DFT results

* an O vacancy with added 2 F near the interface of amorphous SiO2 on amorphous InGaZnO4, 3.1 Å into the amorphous InGaZnO4 from interface 2: HSE06 hybrid DFT (remark: one site in one model; a lower structure may be missing; not checked against measurements) Eb (positive = bound) vs. 2 isolated interstitial F atoms 5.1 Å into a-InGaZnO4, EF at the VBM of a-InGaZnO4 -2.99 eV, energy gained by binding 2 separate interstitial F atoms from 5.1 Å into a-InGaZnO4 (positive if bound), EF at the middle of the a-InGaZnO4 band gap 2.26 eV